At the LAK on r2SCAN geometries level, an O atom (bonded to 4 In; 3.46 Å from the defect) at an O vacancy holding one H (charge -1; as H on metal; the missing O was bonded to 1 In, 1 Ga and 2 Zn; nearest metals Ga at 2.0 Å, In at 2.1 Å, Zn at 2.3 Å, Zn at 2.4 Å and In at 3.6 Å) in glassy InGaZnO₄ (remark: such values missed their lab check; a learned potential made the glass; it may ionize in a larger cell; metals trap two of the electrons, and in HSE06 such forms are almost never as stable as charge +1; the sign means little, as η is near 1) shows a C_Q(¹⁷O) of -1.72 MHz.
According to LAK on r2SCAN geometries, an O atom (bonded to 1 In, 1 Ga and 1 Zn; 2.43 Å from the defect) at interstitial H (charge -1; as H on metal; nearest metals Zn at 1.6 Å, Zn at 1.7 Å, Ga at 2.3 Å, Zn at 2.9 Å and Zn at 3.0 Å) in amorphous oxide with a metal composition of In:Ga:Zn = 1:3:6 (remark: such values missed their lab check; a learned potential made the glass; usually not the lowest form at this charge) has a C_Q(¹⁷O) of 5.09 MHz.
According to LAK on r2SCAN geometries, an O atom (bonded to 3 Ga; 3.87 Å from the defect) at an O vacancy (charge +2; the missing O was bonded to 3 In; nearest metals In at 2.3 Å, In at 2.5 Å, In at 2.7 Å, Ga at 3.3 Å and Ga at 3.9 Å) in amorphous oxide with a metal composition of In:Ga:Zn = 1:2:1 (remark: such values missed their lab check; a learned potential made the glass) has a C_Q(¹⁷O) of 5.34 MHz.
At the LAK on r2SCAN geometries level, an O atom (bonded to 3 In and 1 Ga; 3.70 Å from the defect) at interstitial H (charge -1; as H on metal; nearest metals In at 1.9 Å, In at 1.9 Å, In at 2.5 Å, In at 2.8 Å and Zn at 3.3 Å) in amorphous oxide with a metal composition of In:Ga:Zn = 5:1:3 (remark: such values missed their lab check; a learned potential made the glass; usually not the lowest form at this charge) shows a C_Q(¹⁷O) of 2.64 MHz.